Calculated properties

| compound | space group | case | functional | result |
|---|---|---|---|---|
| La2W | I4/mmm, no. 139 | - | PET-MAD-S 1.6 (machine-learned potential) | lowest optical phonon at the zone centre (negative if imaginary) 46.02 cm⁻¹ |
| Gd3Pb7 | Cmmm | on the lattice of Gd3Sn7 | HSE06 hybrid DFT | magnetic moment 2.14 μB per atom |